Computed values

crystal; symmetry; functional; shear modulus [GPa]; Young modulus [GPa]
Ta-Ni-Ir compound TaNiIr2; Cmcm; r2SCAN; 133; 349